- Ru (0001), bare, inhibitor layer of acetone (bound by acetone → C3H5O* + ½ H2), 1.57 nm² of surface per supercell: RPBE//r²SCAN+rVV10 (remark: r2SCAN+rVV10 missed its lab check on layers' densities and losses) reaction energy per molecule for raising the grafting density from 4.4 to 5.1 nm⁻² 1.30 eV
- α-cristobalite SiO2(101) surface with 4.9 single silanol groups per nm², ordered monolayer of the silanetriol C2H8O3Si (O-H* + R-Si(OH)3 → O-Si(OH)2R* + H2O, R = ethyl): optB88-vdW on rev-vdW-DF2 geometries (remark: not checked against measurements; the silanes aren't cross-linked; a small difference, which magnifies errors) incremental reaction energy per added molecule (2.45 → 4.90 nm⁻², negative if exothermic) -0.9 eV
- bare W(110), ordered monolayer of the sulfonic acid C10H5F17O3S (R-SO3H → RSO3* + ½ H2, R = 1H,1H,2H,2H-perfluorodecyl): r²SCAN+rVV10 on rev-vdW-DF2 geometries (remark: not checked against measurements; a small difference, which magnifies errors) incremental reaction energy per added molecule (2.36 → 2.83 nm⁻², negative if exothermic) -3.4 eV, incremental reaction energy per added molecule (2.83 → 3.54 nm⁻², negative if exothermic) -3.9 eV
- a-HfO2 with a surface OH coverage of 6.7 per nm², inhibitor layer of pyrrole (bound by pyrrole + OH* → C4H4N* + H2O), 1.19 nm² of surface per supercell: HSE06-D3(BJ)//r²SCAN+rVV10 (remark: r2SCAN+rVV10 missed its lab check on layers' densities and losses; one patch of a glass that a learned potential made; the full layer is unfavourable at 200 °C and 100 Pa) reaction energy per molecule for raising the grafting density from 2.5 to 3.3 nm⁻² 0.41 eV, reaction energy per molecule for raising the grafting density from 3.3 to 4.2 nm⁻² 1.12 eV
- bare Mo(110), inhibitor layer of ethanethiol (bound by EtSH → C2H5S* + ½ H2), 1.54 nm² cell: rev-vdW-DF2//r²SCAN+rVV10 (remark: r2SCAN+rVV10 missed its lab check on layers' densities and losses) reaction energy per molecule for raising the grafting density from 0 to 0.7 nm⁻² -2.68 eV, reaction energy per molecule for raising the grafting density from 0.7 to 1.3 nm⁻² -2.62 eV, reaction energy per molecule for raising the grafting density from 1.3 to 2.6 nm⁻² -2.57 eV, reaction energy per molecule for raising the grafting density from 2.6 to 3.3 nm⁻² -2.46 eV, reaction energy per molecule for raising the grafting density from 3.3 to 4.6 nm⁻² -2.35 eV, reaction energy per molecule for raising the grafting density from 4.6 to 5.2 nm⁻² -1.99 eV
- bare (111)-oriented copper surface, ordered monolayer of the carboxylic acid C13H23F3O2 (R-COOH → RCOO* + ½ H2, R = 12,12,12-trifluorododecyl): optB88-vdW on rev-vdW-DF2 geometries (remark: not checked against measurements; a small difference, which magnifies errors) incremental reaction energy per added molecule (3.04 → 3.64 nm⁻², negative if exothermic) -2.0 eV, incremental reaction energy per added molecule (3.64 → 4.55 nm⁻², negative if exothermic) -2.6 eV
- a-Al2O3 with a surface OH coverage of 7.2 per nm², inhibitor layer of CF3C2H4SH (bound by CF3C2H4SH + OH* → C3H4SF3* + H2O), 1.11 nm² of surface per supercell: optB88-vdW//r²SCAN+rVV10 (remark: r2SCAN+rVV10 missed its lab check on layers' densities and losses; one patch of a glass that a learned potential made; the full layer is unfavourable at 200 °C and 100 Pa; the slab has a lower form) reaction energy per molecule for raising the grafting density from 1.8 to 2.7 nm⁻² 0.16 eV, reaction energy per molecule for raising the grafting density from 2.7 to 3.6 nm⁻² 0.33 eV